First-principles data

When ordered RhAs₀.₅Sb₀.₅(001) surface (P2₁/c, monoclinic) (14.4 Å film) is calculated with EV93, the density of states within about 0.2 eV of the Fermi energy is 0.647 states/eV per atom.
We ran HSE06 on a (110) surface slab of Sc₅GeS₄ (about 12 Å thick ({210} on the underlying cubic axes)) and found that its density of states within about 0.2 eV of the Fermi energy is 0.384 states/eV per atom.
When VNbO₄(010) surface (Pbcn, orthorhombic) (5.7 Å film) is calculated with PBEsol, the density of states within about 0.2 eV of the Fermi energy is 0.341 states/eV per atom, the spin polarization P close to the Fermi level is 68.28 % and the largest local magnetic moment (spin contribution) is 1.234 Bohr magnetons.
We ran HISS on the (110) surface of Au2AgAl (P4/mmm) (4.4 Å film) and found that its density of states within about 0.2 eV of the Fermi energy is 0.467 states/eV per atom.